Simulation summary

In diffusion along the Σ9 (221)[1-10] symmetric tilt grain boundary in fcc Cu by RPBE (remark: the same calculation in r2SCAN missed its lab check) → relative energy of substitutional In, referenced to the most stable In state there 0.14 eV, relative energy of the substitutional In–vacancy pair on Cu sites, referenced to the most stable In state there 0.00 eV, In interstitial(cy) energy relative to the In ground-state configuration there 0.87 eV